Computed values

LDA predicts that 1T-ZrTe2 (space group P-3m1) has a N(E) within ~0.4 eV of EF of 0.315 states/eV per atom.
PBEsol gives TaGa3 (space group Fmmm) (remark: doubtful: it relaxed to a cell whose proportions differ from the given one's by over 8%) a N(E) within ~0.4 eV of EF of 0.247 states/eV per atom and an ω_max(Γ) of the simulation cell of 244.9 1/cm.
r2SCAN+rVV10 gives Ge9Pb7 (space group P3m1) (on the lattice of Sn7Ge9) a N(E) within ~0.4 eV of EF of 0.208 states/eV per atom.
HISS predicts that Hf2PdAu3 (space group P4mm) has a N(E) within ~0.4 eV of EF of 0.177 states/eV per atom.
PBEsol gives AlInZr2 (space group P4/mmm) a N(E) within ~0.4 eV of EF of 0.666 states/eV per atom.
WC predicts that Ga4Hf3ScTa4 (space group I4mm) has a N(E) within ~0.4 eV of EF of 0.775 states/eV per atom.
LDA predicts that Mo3PdSe8 (space group R-3) has a N(E) within ~0.4 eV of EF of 0.771 states/eV per atom, a spin polarisation of the electronic states near the Fermi level of -6.67 % and a largest atomic spin magnetic moment of 0.918 μB.
r2SCAN gives BiNbRh (space group F-43m) (remark: doubtful) a N(E) within ~0.4 eV of EF of 0.823 states/eV per atom.
PBEsol predicts that SrCuSb (space group P63/mmc) has a N(E) within ~0.4 eV of EF of 0.256 states/eV per atom and an ω_max(Γ) of the simulation cell of 192.9 1/cm.
PBEsol predicts that Mo9NbW2 (space group Immm) (-1.5% biaxial strain in the (010) plane) has a N(E) within ~0.4 eV of EF of 0.575 states/eV per atom, a strain energy per atom of 10.55 meV atom⁻¹ and a direction-averaged in-plane stress σip (positive for tension) of -7.354 GPa.
SCAN predicts that Ni2Pt2W (space group C2/m) has a N(E) within ~0.4 eV of EF of 0.839 states/eV per atom.
LDA predicts that Ca4N4SSe (space group C2) has a N(E) within ~0.4 eV of EF of 0.526 states/eV per atom and an ω_max(Γ) of the simulation cell of 1598 1/cm.
WC predicts that As4Zr3 (space group I-43d) has a N(E) within ~0.4 eV of EF of 0.272 states/eV per atom.
r2SCAN+rVV10 predicts that VIrRh2 (space group P4/mmm) has a N(E) within ~0.4 eV of EF of 0.624 states/eV per atom.
LDA+U+SOC gives GdOs2Si2 (space group I4/mmm) a N(E) within ~0.4 eV of EF of 0.572 states/eV per atom, a largest atomic spin magnetic moment of 6.856 μB and a highest atom-resolved orbital moment mL in absolute value of 0.006 μB.
r2SCAN+D3(BJ) gives Nb3S8Se (space group C2/m) a N(E) within ~0.4 eV of EF of 0.537 states/eV per atom.
r2SCAN+D3(BJ)-ATM predicts that HfTe6Ti (space group Pm) has a N(E) within ~0.4 eV of EF of 0.281 states/eV per atom and an energy relative to the composition-weighted average of HfTe3 and TiTe3 in their P21/m forms of 3.327 meV atom⁻¹.
MS-B86bl gives NiPdAu2Sn8 (space group I4/mmm) a N(E) within ~0.4 eV of EF of 0.427 states/eV per atom and an energy relative to the composition-weighted average of PdAuSn4 and NiAuSn4 in their P4/mmm forms of -0.512 meV atom⁻¹.
PBEsol predicts that AgAuSc (space group P4/mmm) has a N(E) within ~0.4 eV of EF of 0.373 states/eV per atom.
HSE03 gives Lu3O12Sc3Ta (space group R3) (remark: doubtful: the average over energy may be far from the value at the Fermi level itself, and can even change the other way) a N(E) within ~0.4 eV of EF of 0.509 states/eV per atom.
LDA gives Co4Ge4Zr3 (space group Immm) (-2.4% biaxial strain in the (001) plane, other dimensions held) a N(E) within ~0.4 eV of EF of 0.698 states/eV per atom.
r2SCAN gives MoTa5 (space group P2/m) a N(E) within ~0.4 eV of EF of 1.080 states/eV per atom.
LDA predicts that AgAuIn4 (space group P4/mmm) has a N(E) within ~0.4 eV of EF of 0.321 states/eV per atom and an energy relative to the composition-weighted average of AuIn2 and AgIn2 in their Fm-3m forms of 0.215 meV atom⁻¹.
rVV10 predicts that Pt2S6SeSn2Te (space group Cm) (remark: doubtful: it relaxed to a cell whose proportions differ from the given one's by over 8%) has a N(E) within ~0.4 eV of EF of 0.195 states/eV per atom and an energy relative to the composition-weighted average of SnPtS3Se and SnPtS3Te in their P3m1 forms of -0.128 meV atom⁻¹.